Formula  Symmetry  Case  Method  Lattice parameter a [Å]  Lattice constant c [Å]  Mass density [g/cm^3]  ⟨d<sub>NN</sub>⟩ [Å]  Smallest first-neighbour distance of germanium [Å]  Longest Ge–X distance (X = first-shell neighbor) [Å]
Na<sub>2</sub>Pd<sub>3</sub>Ni<sub>3</sub>Ge<sub>4</sub>  P6/mmm  +1% uniaxial strain along [0001]  PBE  5.535  7.594  6.856  2.573  2.397  2.568